Calculated properties

Crystal; Space group; System; Theory; Remark; Result
bare anatase TiO₂ (001) slab; -; etch step COF2(g) → COF (on 1 O and 1 Ti) + F (on 1 Ti) (COF2 breaking its C-F bond), 1.28 nm² cell; RPBE//r2SCAN+rVV10; "not checked against measurements; the surface is metastable, as it has a lower form"; energy of the product relative to the separated reactants -1.76 eV
4H-SiC(112̄0)/SiO₂ interface structure; -; "Si atom (bonded to 3 O at 1.61 to 1.72 Å and 1 C at 1.79 Å; 3.0 Å from the defect's centre; 0.4 Å into the amorphous SiO2 from the interface) at Si on C's site (charge +2; 2.6 Å into the 4H-SiC from the interface) in a stack"; r2SCAN ΔSCF on HSE06 geometries; "atoms' shifts narrowly missed their lab check; one small model of the interface; includes a wider rearrangement of the stack; atoms move off their sites; the frozen core made Si's shifts 12% too large in test molecules; includes this model's interface dipole; not converged with the cell's size"; Si 2p XPS peak shift toward higher binding energy relative to the mean line inside defect-free 4H-SiC 3.39 eV
Ge₄SeS₃; P1̄, No. 2; B(Ge) center, an ordered alloy, on the 2i site with 2 S + 1 Se neighbours at a mean 2.47 Å, in the growth that favours it most, with chemical potentials relative to the elements of -0.38 eV for B and 0 eV for Ge; r2SCAN+rVV10 with HSE06 band edges; "a lower state may be missing; not checked against measurements"; "defect formation energy at the valence band maximum (q = +1) 0.65 eV; defect formation energy at the valence band maximum (q = -1) 2.77 eV; formation energy ΔEf with the Fermi level at the center of the bandgap 1.46 eV"
zinc telluride; F4̄3m, No. 216; P(Te)–V(Zn) center, in its lowest form at each charge; DFT-HSE06; "the pair may not be bound; not checked against measurements"; "change in defect formation energy at -1.5% volumetric strain under hydrostatic deformation, charge state -2, Fermi level at the VBM -122 meV; change in defect formation energy at +1.5% volumetric strain under hydrostatic deformation, charge state -2, Fermi level at the VBM 104 meV; formation energy shift for q = -2 at EF = EV under -2% in-plane biaxial strain on (001), energetically preferred orientation -290 meV; formation energy shift for q = -2 at EF = EV under +2% in-plane biaxial strain on (001), energetically preferred orientation -85 meV; change in defect formation energy at -1% strain under uniaxial stress along [110] for charge state -2, most favorable orientation, Fermi level at the VBM -132 meV; change in defect formation energy at +1% strain under uniaxial stress along [110] for charge state -2, most favorable orientation, Fermi level at the VBM -18 meV"
β2(2×4) InAs (001) slab with an otherwise bare surface; -; reaction H* → H(g) (desorption of a radical) at a surface As atom, a neighbouring As bears nothing, the dimer is a top one, 2.96 nm² cell; HSE06-D3(BJ)//r2SCAN+rVV10; not checked against measurements; desorption reaction energy 1.90 eV
CH₃OH* → CH₂OH* + H* on Rh(211) at a MeCp precoverage of 1.7 nm⁻²; -; 1.78 nm² cell; optB88-vdW//rev-vdW-DF2; "not checked against measurements; the layer has a lower arrangement that the search missed"; ΔE_rxn (species adsorbed separately) -0.26 eV
interstitial Zn near the a-SiO₂/a-InGaZnO₄ interface in structure model 2; -; 3.9 Å into the amorphous SiO2 from interface 2, bonded to 3 O at charge +2, unbonded at charge 0; HISS; "one site in one model; one charge is only metastable; the same calculation in HSE06 missed its lab check"; (+1/0) charge transition level above the a-InGaZnO₄ VBM 4.08 eV
bare Cu(111); -; "surface Cu atom (bonded to 9 Cu, and to O of the adsorbate; 0.1 Å above the adsorbate-free surface's top heavy atom; one of 2 alike) beside intact adsorbed Ti(OMe)4, coverage 1.14 per nm²"; r2SCAN ΔSCF on r2SCAN+rVV10 geometries; its lab check passed, but had no case like this; "Cu 2p3/2 binding energy (referenced to the Fermi level, calibrated to one measured line) 932.52 eV; ΔBE(Cu 2p3/2) vs. the substrate peak -0.28 eV; Cu 2p3/2 BE shift from the substrate line (initial-state part only) -0.22 eV; relaxation contribution to the Cu 2p3/2 chemical shift with respect to the substrate peak -0.06 eV"
α-quartz germanium dioxide; P3₁21, No. 152; Clᵢ center, in the lowest form on its migration path; DFT-r2SCAN; not checked against measurements; "lowest principal value of the defect elastic dipole, q = +1, Fermi energy at the valence-band maximum (expansion positive) 3.4 eV; middle of the three eigenvalues of the elastic dipole P, charge state q = +1, Fermi level pinned at the VBM, P > 0 for expansion 3.9 eV; highest principal component of the elastic dipole tensor, P_max (charge state +1, Fermi level at the valence band maximum, positive for expansion of the host) 6.7 eV"
wurtzite gallium nitride; -; Moᵢ center, charge +3, spin 3/2, about Cs symmetry, nucleus: Ga with 4 N at 1.94 to 1.96 Å, 3.89 Å from the atom with the most spin; PBEsol on HSE06 geometries; the isotropic part lacks core polarization; "isotropic hyperfine parameter a(⁶⁹Ga) 19.2 MHz; ⁶⁹Ga anisotropic hyperfine parameter b (A∥ = a + 2b) 1.74 MHz"
baddeleyite-type hafnium oxide; -; N(O)–Zr(Hf) center, charge 0, spin 1/2, on the O site with 3 Hf at a mean 2.08 Å, about C1 symmetry, nucleus: Hf with 6 O at 2.04 to 2.23 Å and 1 N at 2.10 Å, 2.1 Å from the atom with the most spin; DFT-HSE06; "this charge is never the stable one; the isotropic part lacks core polarization"; "¹⁷⁷Hf principal hyperfine coupling constant (smallest in magnitude) -22.3 MHz; hafnium-177 hyperfine interaction tensor eigenvalue with the middle absolute value -24.0 MHz; largest-magnitude principal value of the ¹⁷⁷Hf hyperfine tensor -25.7 MHz"
Ni interstitial in a-LaAlO₃; -; charge 0, mean over cells; DFT-r2SCAN; a learned potential made the glass; "Bader charge on the nickel (Ni) atom before migration 0.05 e; net spin moment at the start of migration 0.0 μB; shortest interatomic distance to Ni in the initial state of migration 1.81 Å; lattice strain energy of the amorphous network before the migration jump 0.58 eV"
clean (111) surface of silicon in its 2×2 adatom reconstruction; -; "reaction GeH3C4H9(g) → GeH2C4H9* + H* (dissociative adsorption; GeH2C4H9 goes to the Si adatom and H to the Si rest atom) at an adatom and the nearest rest atom (bare Si and bare Si), 1.54 nm² cell"; transition-state theory on HSE06-D3(BJ)//r2SCAN+rVV10; "r2SCAN+rVV10 missed its lab check on barriers; a barrierless path may exist; a lower path may exist"; "log10[k(400 °C)/s⁻¹], starting from the adsorbed state 6.7; log10[k(600 °C)/s⁻¹], starting from the adsorbed state 8.1; log10[k(800 °C)/s⁻¹], starting from the adsorbed state 8.9; log10[k(1000 °C)/s⁻¹], starting from the adsorbed state 9.5"
AlI₃ adsorbed on the mixed aluminum/cobalt-terminated (110) face of CoAl already covered with 3.3 PF₃ species per square nanometer; -; 0.91 nm² cell; r2SCAN+rVV10//rev-vdW-DF2; "the same calculation in rev-vdW-DF2 missed its lab check on clean surfaces; an adsorbed state may be short-lived; an adsorbate has partly split; it may split as it lands; a ligand has nearly left the adsorbed molecule; the slab's lower magnetic state isn't used"; ΔΔE_ads vs. clean surface (positive = weaker binding) 1.24 eV
Mg-doped polar orthorhombic Hf₀.₅Zr₀.₅O₂ (Pca2₁) with Mg on 6.25% of cation sites and charge-compensating vacancies on 3.12% of O sites; -; (111) film at +2% biaxial strain, one quasi-random Hf15Zr15Mg2O62 cell, uniform polarization reversal through the tetragonal structure; r2SCAN+rVV10; "this method missed its lab check; the tetragonal structure is distorted; real films switch at far lower fields"; "intrinsic coercive field from the maximum slope of the switching path, forward 7.5 MV/cm; theoretical intrinsic coercivity from the steepest slope of the polarization-reversal path, backward 8.7 MV/cm"
4H-silicon carbide; P6₃mc, No. 186; Pt(Si) center, 4H polytype, charge 0, spin 1, on the hexagonal site of Si, about Cs symmetry, nucleus: C with 3 Si at 1.85 to 1.86 Å and 1 Pt at 2.09 Å, 2.09 Å from the atom with the most spin; DD-PBE0 on HSE06 geometries; the ground state is unsure; "isotropic ¹³C hyperfine coupling constant 21.3 MHz; dipolar ¹³C hyperfine coupling constant T (A∥ = a_iso + 2T) 10.2 MHz; integrated spin magnetization in the atom's Voronoi volume 0.252 electrons"
HCl on Si-terminated tetragonal WSi₂(112) in the presence of preadsorbed oxygen (14.5 × 10¹⁴ atoms/cm²); -; 1.24 nm² cell; r2SCAN+rVV10//rev-vdW-DF2; "the same calculation in rev-vdW-DF2 missed its lab check on clean surfaces; the surface itself rearranges; an adsorbed state may be short-lived; only a state on top of the layer, and a chemisorbed one may have been missed; the layer has a lower arrangement that the search missed; may include a further rebuilding of the surface"; ΔE_ads (negative for stable adsorption) -0.30 eV
a-GaZnO (Ga:Zn = 1:5); -; "O atom (neighbours Zn at 1.98 Å (which has 4 O), Zn at 1.98 Å (4 O), Zn at 2.00 Å (4 O), Zn at 2.04 Å (4 O); 2.73 Å from the defect) at an O vacancy holding one H (charge +1; as H on metal; the missing O was bonded to 5 Zn; nearest metals Zn at 1.9 Å, Zn at 2.3 Å, Zn at 2.3 Å, Zn at 2.4 Å and Zn at 2.7 Å)"; HSE06 on r2SCAN geometries; "such values missed their lab check; a learned potential made the glass"; "¹⁷O NMR quadrupolar coupling parameter C_Q -3.14 MHz; η (EFG) 0.56"
H_O in a-InSiO (In:Si = 5:1); -; mean over sites, Fermi level at the conduction band minimum, against ½O2 and ½H2; DD-PBE0; "a learned potential made the glass; not checked against measurements; some of its traps are shallow in r2SCAN, and may ionise in a larger cell; at some sites another trap is over 1 eV lower"; energy of formation for charge state -1 4.56 eV
Mo; Im-3m; randomly placed Ni atoms on Mo sites, 12.0 per 100 lattice sites; DFT-PBEsol; -; "root mean square deviation (RMSD) of atomic positions from the lattice sites 0.07 Å; maximum principal strain relative to the perfect crystal at equal volume, in any cell, ±2 percentage points 0.5 %"
(101̄0) surface of β-Si₃N₄ terminated by NH₂ (4.5 nm⁻²) and NH (4.5 nm⁻²); -; etch step (*N)3SiF + H2O(g) → (*N)2SiF(OH) + *NH (H2O breaking the Si-N back bond), 1.32 nm² cell; r2SCAN+rVV10; -; ZPE correction to E_ads (before reaction) 0.08 eV
O vacancy with 2 N in place of 2 O beside it near the interface of amorphous Al2O3 on β-Ga2O3(-201); -; 1.1 Å into the amorphous Al2O3 from interface 1; DFT-HSE06; "one site in one model; involves a charge at which two N have bonded as N2 or its anion; the defect moves or rebonds away from this site"; total spin magnetic moment (q = +4) 0.00 μB
the gas-phase ligand exchange RhCl3 + SiH(CH3)3 → RhHCl2 + SiCl(CH3)3; -; -; ωB97X-D3(BJ); a ground state's spin is unsure; "transition-state entropy relative to the separated reactants at 298 K and 1 bar for the triplet pathway -160.3 J/(mol K); zero-point energy contribution to the activation enthalpy relative to the separated reactants on the triplet pathway 2.6 kJ/mol"
reaction N₂O* → NO* + N* on Ru(0001) precovered with 0.6 p-cymene per nm²; -; 1.59 nm² cell, cymene: p-cymene; r2SCAN+rVV10//rev-vdW-DF2; not checked against measurements; ΔE_rxn (species adsorbed separately) -2.32 eV
a single Pt adatom on Ir(100); -; -; DFT-PBEsol; the same calculation in r2SCAN+rVV10 missed its lab check on metal adatoms; adatom binding energy relative to the free atom (negative = bound) -6.412 eV
a Si vacancy near the interface of SiO2 on Si0.75Ge0.25(001) strained to Si; -; 5.0 Å into the Si0.75Ge0.25 from interface 1, at a site bonded to 1 Ge + 3 Si; TASK; "one site in one model; a nearby site is lower; a lower state of another sort isn't counted; not converged with the cell's size; the same calculation in HSE06 missed its lab check"; "U_eff (q = 0) 0.26 eV; U_eff (q = -1) 0.47 eV"
a-InZnO (In:Zn = 1:3); -; "O atom (bonded to 3 In; 3.46 Å from the defect) at an O vacancy (charge 0; the missing O was bonded to 3 In and 1 Zn; nearest metals In at 1.8 Å, In at 2.0 Å, Zn at 2.5 Å, In at 2.7 Å and In at 3.5 Å)"; HSE06 on r2SCAN geometries; "such values missed their lab check; a learned potential made the glass; it may ionize in a larger cell"; ¹⁷O NMR quadrupolar coupling parameter C_Q 4.94 MHz
gas-phase protolysis NiH(tmeda)Cl + H2 → NiH2(tmeda) + HCl; -; tmeda: tetramethylethylenediamine; collision-limit rate theory on PBE0-D3(BJ)//ωB97X-D3(BJ); "the same calculation in ωB97M-V missed its lab check on rates; no saddle was found, and the real rate may be far lower; a ground state's spin is unsure; needs a change of spin, so may be far slower"; "upper limit on log10 of the high-pressure limiting rate coefficient in cm³ molecule⁻¹ s⁻¹ for the triplet channel at 100 °C -28.6; upper limit on log10 of the high-pressure limiting rate coefficient in cm³ molecule⁻¹ s⁻¹ for the triplet channel at 200 °C -24.5; upper limit on log10 of the high-pressure limiting rate coefficient in cm³ molecule⁻¹ s⁻¹ for the triplet channel at 300 °C -21.8; upper limit on log10 of the high-pressure limiting rate coefficient in cm³ molecule⁻¹ s⁻¹ for the triplet channel at 400 °C -19.9"
reaction Ti(N(CH3)2)3Cp(g) + 2 SiH3N(CH3)2(g) → TiSi2(s) + CpH(g) + 5 CH3NCH2(g) + 5 H2(g); -; -; RPBE//rev-vdW-DF2; this method missed its lab check, putting depositions too far uphill; "electronic energy of reaction 5.44 eV; free energy of reaction, ΔGr, at 200 °C and a partial pressure of 1 bar for each gas -0.70 eV; free energy of reaction, ΔGr, at 300 °C and a partial pressure of 1 bar for each gas -1.78 eV; free energy of reaction, ΔGr, at 400 °C and a partial pressure of 1 bar for each gas -2.87 eV"
gaseous NbCl5(OMe2)⁺; -; doublet, cation of: pentachloro(dimethyl ether)niobium; ωB97X-D3(BJ); -; zero-point energy correction 2.458 eV
reaction Al(C₂H₅)₃* → Al(C₂H₅)₂* + C₂H₅* on Al/Ni-terminated NiAl(110) precovered with 0.6 iPr-amd per nm²; -; 1.64 nm² cell, iPr-amd: N,N'-diisopropylacetamidinate; harmonic transition-state theory on rev-vdW-DF2; "this method missed its lab check on clean surfaces' barriers; may be too fast, as any rise to the separated fragments isn't counted"; "base-10 logarithm of the forward reaction rate constant in s⁻¹ at 200 °C 9.6; base-10 logarithm of the forward reaction rate constant in s⁻¹ at 300 °C 10.1; base-10 logarithm of the forward reaction rate constant in s⁻¹ at 400 °C 10.5; log10 of the reactive sticking probability at 300 °C, assuming no blocking by the layer 0.0"
aqueous HO₂⁻ etch step that breaks the Sn-O bond of the SnO₂ model cluster Sn(OH)₃-OSn(OH)₃ but not the etchant's O-O bond; -; 3 further explicit waters, etchant at 1 mol/L, a path on which the metal first binds the new group; r2SCAN-D4/SMD//B3LYP-D4; "this method missed its lab check; in ωB97M-V/SMD it lies below a neighboring minimum, so is no barrier from that side; includes the metal's uptake of water; the metal may hold too few waters; forms with a further bridge, which can be much lower, were left out"; Gibbs free energy of the second transition state (H transfer) relative to the separated reactants at 25 °C -165.2 kJ/mol